Computed values

Crystal  Symmetry  System  Functional  Remark  Result
Pt5NiGeSi2  C2  neutral Pt-on-Ge antisite, 36-atom cell  MS-PBEl  -  density of states within about 0.4 eV of the Fermi energy 0.355 states/eV per atom
Cs2IrClBr5  I4mm  -  SCAN+rVV10  -  density of states within about 0.4 eV of the Fermi energy 0.609 states/eV per atom; spin polarization near the Fermi level -37.67 %; largest on-site spin moment 0.605 Bohr magnetons
Nb5Pt4Cu  P4/mmm  neutral Nb-on-Pt antisite (site 1 of 2), 40-atom cell  DFT-r2SCAN  -  density of states within about 0.4 eV of the Fermi energy 0.749 states/eV per atom
Fe2NiGa  P4/mmm  neutral Ga-on-Fe antisite, 32-atom cell  GAM  -  density of states within about 0.4 eV of the Fermi energy 0.717 states/eV per atom; spin polarization near the Fermi level -51.37 %; total spin moment per cell 39.07 Bohr magnetons; largest on-site spin moment 2.629 Bohr magnetons
Cu3Au-type PtNi$_3$  -  Ir atom occupying a Ni lattice site (IrNi), site fraction 1/24  DFT-r2SCAN  -  density of states within about 0.4 eV of the Fermi energy 1.139 states/eV per atom; spin polarization near the Fermi level -66.65 %; largest on-site spin moment 0.903 Bohr magnetons
Ca2Pd3AgAs4  P-4m2  Cd substituting for Ag, 1 in 4  SG4  -  density of states within about 0.4 eV of the Fermi energy 0.341 states/eV per atom
Ti$_3$AlC  Pm$\bar{3}$m, cubic  -  MVS  -  density of states within about 0.4 eV of the Fermi energy 0.593 states/eV per atom
Ti8C5  R-3m  Cl substituting for C (site 2 of 3), 20% Cl  WC  -  density of states within about 0.4 eV of the Fermi energy 0.532 states/eV per atom
AlB2-type HfB2  P6/mmm  Ir substituting for Hf, 1 in 8  v2-sregTM  -  density of states within about 0.4 eV of the Fermi energy 0.201 states/eV per atom
LaY$_3$AgAu  I4/mmm, tetragonal  -  DFT-PBEsol  -  density of states within about 0.4 eV of the Fermi energy 1.060 states/eV per atom; Voigt–Reuss–Hill shear modulus 27.29 GPa; polycrystalline Young's modulus (Hill) 69.82 GPa; ΔE$_{mix}$ vs. P4/mmm LaY$_3$Ag$_2$ and P4/mmm LaY$_3$Au$_2$ -2.465 meV/atom; Poisson's ratio (Voigt–Reuss–Hill average) 0.279; polycrystalline longitudinal elastic wave velocity v$_l$ 3.434 km/s
CoNiSi  Pnma, orthorhombic  Mg atom occupying a Co lattice site (MgCo), site fraction 1/8  DFT-r2SCAN  -  density of states within about 0.4 eV of the Fermi energy 0.620 states/eV per atom
RuCo$_3$Cu$_2$  Amm2, orthorhombic  neutral vacant Cu site (VCu) (next to 6 Co and 6 Cu), calculated in a cell of 36 atoms  GAM  -  density of states within about 0.4 eV of the Fermi energy 1.002 states/eV per atom; spin polarization near the Fermi level -40.40 %; total spin moment per cell 34.6 Bohr magnetons; largest on-site spin moment 1.860 Bohr magnetons
Ta3V8Au  P3m1  Sc substituting for Ta (next to 3 Au, 1 Ta and 12 V), 11.1% Sc  DFT-r2SCAN  -  density of states within about 0.4 eV of the Fermi energy 0.941 states/eV per atom
Y$_3$ZrAs$_4$  Cmmm, orthorhombic  -  DFT-PBEsol  -  density of states within about 0.4 eV of the Fermi energy 0.263 states/eV per atom
Zr$_3$Au$_2$In  P4/mmm, tetragonal  neutral vacant Zr site (VZr) (next to 8 Au and 4 Zr), calculated in a cell of 24 atoms  r2SCAN+SOC  -  density of states within about 0.4 eV of the Fermi energy 0.842 states/eV per atom
Ba$_2$Au$_6$Tl$_5$In  Pm, monoclinic  -  r2SCAN+D3(BJ)-ATM  -  density of states within about 0.4 eV of the Fermi energy 0.375 states/eV per atom; ΔE$_{mix}$ vs. Pmmn BaAu$_3$In$_3$ and Pmmn BaAu$_3$Tl$_3$ 0.765 meV/atom
La$_5$Si$_3$O  Fmmm, orthorhombic  N atom occupying an O lattice site (NO), site fraction 1/4  DFT-r2SCAN  doubtful: the cells may differ in a second way, such as a distortion that only some of them made, so their differences needn't come from the stated change  density of states within about 0.4 eV of the Fermi energy 0.744 states/eV per atom
Ru$_2$NiCuAl$_2$  P4mm, tetragonal  neutral vacant Ru site (VRu) (next to 8 Al, 1 Ni and 5 Ru), calculated in a cell of 24 atoms  DFT-r2SCAN  -  density of states within about 0.4 eV of the Fermi energy 0.827 states/eV per atom
Ba2MgCu3As4  P-4m2  neutral C interstitial, 30-atom cell  HSE03  -  density of states within about 0.4 eV of the Fermi energy 0.231 states/eV per atom
Hf$_2$Zr$_5$C$_7$  R$\bar{3}$m, rhombohedral  neutral vacant Hf site (VHf), calculated in a cell of 42 atoms  HSEsol  -  density of states within about 0.4 eV of the Fermi energy 0.215 states/eV per atom
Fe$_2$ZnAl  P4/mmm, tetragonal  -  v2-sregTM  -  density of states within about 0.4 eV of the Fermi energy 0.606 states/eV per atom; spin polarization near the Fermi level -48.90 %; largest on-site spin moment 2.142 Bohr magnetons
ordered Cs$_2$MgPbAs$_{0.5}$P$_{1.5}$  Fmm2, orthorhombic  -  DFT-HSE06  -  density of states within about 0.4 eV of the Fermi energy 0.163 states/eV per atom
MgMnSn4  Fmmm  Cu substituting for Mn, 1 in 4  DFT-HSE06  -  density of states within about 0.4 eV of the Fermi energy 0.357 states/eV per atom; spin polarization near the Fermi level 3.07 %; total spin moment per cell 2.619 Bohr magnetons; largest on-site spin moment 3.843 Bohr magnetons
Au$_2$SiSb$_5$Se$_6$  P1, triclinic  intermediate defect pair  DFT-r2SCAN  -  density of states within about 0.4 eV of the Fermi energy 0.296 states/eV per atom
Zr$_3$NbO  R$\bar{3}$m, rhombohedral  N atom occupying an O lattice site (NO), site fraction 1/7  GAM  -  density of states within about 0.4 eV of the Fermi energy 0.752 states/eV per atom
Sr2Mg5Si3  Cmm2  Ba substituting for Sr (12-fold site), 1 in 6  DFT-r2SCAN  -  density of states within about 0.4 eV of the Fermi energy 0.251 states/eV per atom
C15 NbCo$_2$  Fd$\bar{3}$m, cubic  Ru atom occupying a Co lattice site (RuCo), site fraction 1/16  DFT-HSE06  -  density of states within about 0.4 eV of the Fermi energy 0.880 states/eV per atom
Hf$_2$SnSb$_3$  P$\bar{4}$m2, tetragonal  neutral interstitial C atom (C$_\text{i}$), calculated in a cell of 24 atoms  DFT-HSE06  -  density of states within about 0.4 eV of the Fermi energy 0.258 states/eV per atom
Au5Sn  R32  Y substituting for Sn, 1 in 4  DFT-r2SCAN  -  density of states within about 0.4 eV of the Fermi energy 0.296 states/eV per atom
Y$_6$PdCu$_5$  Cmmm, orthorhombic  -  HSE03  -  density of states within about 0.4 eV of the Fermi energy 0.574 states/eV per atom
FeNi$_4$  I4/m, tetragonal  -  AM05  -  density of states within about 0.4 eV of the Fermi energy 1.185 states/eV per atom; spin polarization near the Fermi level -58.49 %; largest on-site spin moment 2.724 Bohr magnetons
Ni$_2$CuBi$_4$  P2$_1$/m, monoclinic  Ag atom occupying a Cu lattice site (AgCu), site fraction 1/4  WC  -  density of states within about 0.4 eV of the Fermi energy 0.405 states/eV per atom